First-principles data

We ran r2SCAN+rVV10 on a surface O atom (bonded to 3 Mg, and to Ti of the adsorbate; 0.4 Å above the adsorbate-free surface's top heavy atom) beside intact adsorbed TiCl4 on hydroxylated MgO(111) substrate with 13.1 × 10¹⁴ bridging OH groups/cm² (surface concentration Γ = 1.09 nm⁻²) (remark: a bond of the surface opens) and found that its smallest bonded O–Mg distance is 2.20 Å, its longest O–Mg bond is 2.28 Å and its surface–adsorbate O–Ti bond length is 1.75 Å.